BaY2S3 (space group P-3m1); DFT (PBEsol); density of states within about 0.2 eV of the Fermi level: 0.369 states/eV per atom; shear modulus (Hill average): 44.78 GPa; Young's modulus (Hill average): 113.2 GPa; elastic constant C11: 132.4 GPa; elastic constant C12: 39.37 GPa; elastic constant C13: 62.42 GPa
AuAgCuIn (11-20) (space group P3m1), film thickness 4.5 Å; HSE06 hybrid DFT (remark: doubtful); density of states within about 0.2 eV of the Fermi level: 0.298 states/eV per atom